| Formula | Space group | System | Method | Result |
|---|---|---|---|---|
| CsCl-type CoAl | - | ε_biax = +2.25% in the (111) plane, all other strains zero | DFT-PBEsol | average nearest-neighbour interatomic distance 2.445 Å; min. Co–1NN distance 2.445 Å; maximum distance from Co to its first-shell neighbors 2.493 Å |
| ordered Sn0.25Si0.75 | P3m1 | ε_biax = -2.4% in the (0001) plane, all other strains zero | DFT-r2SCAN | average nearest-neighbour interatomic distance 2.389 Å; min. Sn–1NN distance 2.493 Å; maximum distance from Sn to its first-shell neighbors 2.579 Å |